| formula | symmetry | system | functional | remark | result |
|---|---|---|---|---|---|
| monoclinic HfO2 | - | Sn(Hf)–N(O) pair, O site (4 × Hf, 2.14–2.25 Å), q = -1 | r²SCAN | such values missed their lab check, which had only other elements; the frozen core may make Hf's shifts 10 to 20% too large | initial-state Hf 4f core-level shift ΔEB with respect to the perfect crystal for the atom at 2.6 Å from the defect centre -0.49 eV; initial-state Hf 4f core-level shift ΔEB with respect to the perfect crystal for the atom at 2.8 Å from the defect centre -0.55 eV; initial-state Hf 4f core-level shift ΔEB with respect to the perfect crystal for the atom at 3.0 Å from the defect centre -0.31 eV; initial-state Hf 4f core-level shift ΔEB with respect to the perfect crystal for the atom at 3.6 Å from the defect centre -0.31 eV |
| HfZrO4 | Pc | vacancy of Zr, polar orthorhombic phase, Hf and Zr in alternate (001) planes, charge -4 | r²SCAN | such values missed their lab check, which had only other elements; the frozen core may make Hf's shifts 10 to 20% too large | initial-state ΔEB(Hf 4f), defective minus perfect crystal, for a single atom 3.3 Å from the defect centre (lower signed value of 2 site types there) -0.73 eV; initial-state chemical shift of the hafnium 4f binding energy, referenced to the perfect lattice, for the atom with the higher value of 2 distinct kinds lying 3.3 Å from the centre of the defect -0.63 eV; initial-state ΔEB(Hf 4f), defective minus perfect crystal, for a single atom 3.4 Å from the defect centre (lower signed value of 2 site types there) -0.84 eV; initial-state chemical shift of the hafnium 4f binding energy, referenced to the perfect lattice, for the atom with the higher value of 2 distinct kinds lying 3.4 Å from the centre of the defect -0.64 eV |